bixbyite indium oxide (Ia-3, cubic), Tc_In, on the In site with 6 O neighbours at a mean 2.19 Å, net spin 2 μB at charge +2 and 3 μB at charge +1, in a metastable form at charge +1 by HISS (remark: this method missed its lab check) -> transition level above valence band (+2/+1) 1.80 eV, transition level below conduction band (+2/+1) 1.74 eV
amorphous In-Ga-Zn oxide (In:Ga:Zn = 2:1:1), In atom (neighbours O at 2.07, 2.15, 2.15, 2.17, 2.20 and 2.23 Å; nearest metal Zn at 2.86 Å), defect-free, quenched sample 8 by LAK ΔSCF on r²SCAN geometries (remark: not checked against measurements; a learned potential made the glass) -> core-level In 3d binding-energy shift (relative to its element's mean in the defect-free film) -0.61 eV
amorphous In-Ga oxide (In:Ga = 3:1), O atom (bonded to 3 In; to 4 In without the defect; 3.29 Å from the defect) at interstitial H (charge -1; as H on metal; nearest metals Ga at 1.6 Å, In at 2.4 Å, In at 3.1 Å, In at 3.3 Å and Ga at 3.6 Å) by r²SCAN (remark: not checked against measurements; a learned potential made the glass; usually not the lowest form at this charge; includes a lasting rearrangement of the glass; without the cell's charged background, about 0.2 eV higher per unit of positive charge; with the core hole its sign may differ) -> initial-state O 1s binding-energy shift (relative to its element's mean in the defect-free film) -0.68 eV, initial-state O 1s binding-energy shift (relative to the same atom without the defect) -0.26 eV
S-doped BAs (F-43m, 5.7×10²⁰ cm⁻³, 1.56% of As sites substituted), periodic array of neutral dopants, at the undoped r2SCAN lattice, site symmetry -43m by r²SCAN (remark: not checked against measurements) -> mean nearest-neighbor distance of S 2.038 Å, displacement of S from the lattice site 0.00 Å, mean nearest-neighbor distance of the replaced atom in the undoped host 2.072 Å
wurtzite aluminum nitride, N_i-Y_Al pair, charge +2, spin 1/2, about C1 symmetry, nucleus: Al with 4 N at 1.83 to 2.00 Å, 2.49 Å from the atom with the most spin by r²SCAN on HSE06 geometries (remark: the isotropic part lacks core polarization) -> isotropic ²⁷Al hyperfine coupling a 25.0 MHz, axial ²⁷Al hyperfine coupling b (A∥ = a + 2b) 4.57 MHz
(101)-oriented alpha-cristobalite SiO2 with 4.9 Q3 Si-OH surface sites per nm², band of the Si-O stretch of OH bonded to Hf and Si (one mode per cell) at the reacting site after the step O-H* + Hf(OMe)4 → O-Hf(OMe)3* + MeOH, 1.6 nm² cell by rev-vdW-DF2 (remark: such values missed their lab check in r2SCAN+rVV10; the product may have lower forms) -> harmonic wavenumber 822 cm-1
boron nitride (F-43m, cubic), B recoil, bonded to 4 N, 184-atom cell at 0 K, kicked along [-1 0.15 0.55], 46° from pointing at a bonded neighbour, on a line that passes 0.7 Å from the N atom 2.9 Å ahead by r²SCAN molecular dynamics -> greatest kinetic energy of any other atom (after a recoil of 97.2 eV) 48.2 eV, greatest kinetic energy of any other atom (after a recoil of 106 eV) 51.2 eV
the reaction SiH3Cl* → SiH3* + Cl* on Ni/Si-terminated NiSi(111) precovered with 1.9 acac per nm², 1.54 nm² cell, acac: acetylacetonate by rev-vdW-DF2 (remark: this method missed its lab check on clean surfaces' barriers; the clean surface was searched harder than the layer; getting through the layer probably has a higher barrier; the clean surface's cell may differ in width; it binds differently on the clean surface) -> energy of the transition state less that on the clean surface, both relative to the gas -0.43 eV
wurtzite ZnO(10-10), hydroxylated with 3.0 nm⁻² terminal OH, 3.0 nm⁻² bridging OH and 3.0 nm⁻² H2O, reaction O-H* + Si2Cl6 → O-Si(SiCl3)Cl2* + HCl (first ligand exchange; SiCl3 = trichlorosilyl), 1.34 nm² cell by r²SCAN+rVV10 (remark: this method missed its lab check on barriers; a barrierless path may exist; a lower path may exist) -> transition-state energy (relative to the separated reactants) -0.33 eV, reverse barrier (from an intermediate) 0.97 eV, overall barrier (largest rise from any state to a later one, desorption included) 0.40 eV
polar orthorhombic (Pca21) Hf0.5Zr0.5O2 with Sc on 3.12% of the cation sites and P on 3.12% of the cation sites, stress-free, one quasi-random Hf15Zr15ScPO64 cell, lowest unconstrained path found for polarization reversal in 32 formula units by GGA-PBEsol (remark: not checked against measurements) -> switching barrier 35.6 meV per formula unit
amorphous indium gallium zinc oxide with an atomic ratio of In:Ga:Zn = 2:1:3, Zn atom (bonded to 4 O at 1.95 to 2.04 Å), defect-free, quenched sample 7 by HSE06 on r²SCAN geometries (remark: such values missed their lab check; a learned potential made the glass) -> quadrupole coupling C_Q of ⁶⁷Zn -13.0 MHz
the gas-phase insertion WH2Cp2 + GeH2 → WH(GeH3)Cp2 by transition-state theory with Eckart tunneling on PBE0-D3(BJ)//ωB97X-D3(BJ) (remark: the same calculation in ωB97M-V missed its lab check on rates; overstated, as the saddle lies below the reactants; may be far slower at low pressure) -> log10 of the rate constant in cm³ molecule⁻¹ s⁻¹ (100 °C, high-pressure limit) -9.5, log10 of the rate constant in cm³ molecule⁻¹ s⁻¹ (200 °C, high-pressure limit) -9.5, log10 of the rate constant in cm³ molecule⁻¹ s⁻¹ (300 °C, high-pressure limit) -9.8, log10 of the rate constant in cm³ molecule⁻¹ s⁻¹ (400 °C, high-pressure limit) -10.2